Crystal	Space group	Case	Method	Remark	Loss of lattice thermal conductivity (LTC) at 300 K [%]	300 K thermal resistivity rise due to defects [m K/kW]
α-alumina	R-3c, No. 167	calcium dopant on an aluminum site, charge -1, no free-carrier scattering, 1e20 defects/cm³, averaged over directions	PBEsol (partly with r2SCAN force constants) + T-matrix and Boltzmann transport	the same calculation in r2SCAN missed its lab check on dopants that give free carriers; the defect's scattering is probably a little low	19	6.4